slab model of the tetragonal HfO2 (001) surface (P42/nmc, free-standing, 6 cation layers), H2O adsorbed on both surfaces at 4 per 25 Å² each, indexed to lattice parameters 3.6, 3.6 and 5.2 Å
functional: HSE06 on r2SCAN+rVV10 geometries
remark: not checked against measurements
energy of the parent bulk crystal relative to the bulk monoclinic (P21/c) phase: 154.7 meV per cation

unsupported 2-cation-layer (001) slab cleaved from ferroelectric o-Hf0.5Zr0.5O2 (Pca21), polar axis along c, alternating Hf and Zr planes, 2 H2O adsorbed per 26 Å² surface cell on each side
functional: PBEsol on r2SCAN+rVV10 geometries
remark: not checked against measurements
energy of the parent bulk crystal relative to the bulk monoclinic (P21/c) phase: 55.8 meV per cation

a free-standing (100) film of 6 cation layers cut from cubic (Fm-3m) ZrO2, bare, held to its symmetry
functional: HSE06 on r2SCAN+rVV10 geometries
remark: not checked against measurements
energy of the parent bulk crystal relative to the bulk monoclinic (P21/c) phase: 169.9 meV per cation